First-principles data

Compound & Symmetry & Method & Result \\
\hline
SrScOsO6 & P312 & r²SCAN & calculated band gap 0.1 eV \\
Sc3Cu4Ga7 & C2/m & r²SCAN & electrons per atom (filled shells, Ga 4p) 2.5; band centre from the Fermi level (filled shells, Ga 4p) -3.55 eV \\
ScNi6In6 & Immm & r²SCAN & field gradient Vzz (Sc) -1.23 ×10²¹ V/m²; field gradient's asymmetry (Sc) 0.06; quadrupole coupling size (Sc) 6.54 MHz; highest NQR line (Sc) 1.40 MHz \\
C28H26Si2 & P-1 & r²SCAN+rVV10 & energy above hull 190 meV/atom; cohesive energy 5.09 eV/atom; density 1.20 g/cm³ \\
Na3Mg2TcO6 & C2/m & r²SCAN & calculated band gap 0.2 eV \\
Rb2WCl6 & C2/m & r²SCAN+U+rVV10 shifted to the HSE06 gap & refractive index at long wavelengths 1.91; electronic permittivity 3.65; refractive index at 589 nm 1.99; onset of direct absorption at 1 per μm 1.56 eV; calculated onset above band gap 0.22 eV; onset of direct absorption at 10 per μm 2.95 eV \\
RbCO2N5 & Cc & r²SCAN & electron mass (along c) 6.5 m_e \\
TlIn2F7 & Cmmm & r²SCAN & calculated least direct gap with spin-orbit coupling 4.59 eV \\